Simulation summary

Q: What does PBE give for SnSiO4 (Cmmm)?
A: The ΔHf is -1.97 eV/atom.

Task: estimate the r2SCAN+rVV10 result for an ultrathin sheet of Bi2SSe2 (R-3m, no. 166) (N = 2 layers).
Answer: energy of cleavage 0.29 J/m²

Experimentally, bulk SiO2 (quartz, P3121) has a band gap of 9.0 eV (approximate).
Q: What does WC give for a (001)-oriented surface of low cristobalite (silicon dioxide) (5.3 Å thick)?
A: The theoretical band-gap energy is 3.41 eV.

Task: estimate the LDA result for a sheet of SnBiSbTe4 (R3m) (1 layer).
Answer: conduction band minimum below the vacuum level 4.53 eV